When the vacancy-H pair (Vac_O–H_i) in ordered Hf0.5Zr0.5O2 [Pc] (polar orthorhombic phase, Hf and Zr in alternate (001) planes, charge -2, spin 1/2, on the O site with 1 Hf and 2 Zr at a mean 2.11 Å, about C1 symmetry, nucleus: Zr with 1 H at 1.99 Å and 6 O at 2.12 to 2.48 Å, with the most spin) is calculated with PBEsol on HSE06 geometries (remark: hardly checked against measurements for such a metal; the orbital term is left out, and may be large; the isotropic part lacks core polarization), the axial hyperfine parameter b of ⁹¹Zr (defined by A∥ = a + 2b) is -14.2 MHz.
We ran HSE06 on substitutional As on the O site (As_O) in m-ZrO2 (charge 0, spin 1/2, on the O site with 3 Zr at a mean 2.09 Å, about C1 symmetry, nucleus: Zr with 6 O at 2.07 to 2.29 Å and 1 As at 2.53 Å, 2.53 Å from the atom with the most spin) (remark: this charge is never the stable one; the isotropic part lacks core polarization) and found that its axial hyperfine parameter b of ⁹¹Zr (defined by A∥ = a + 2b) is -8.61 MHz.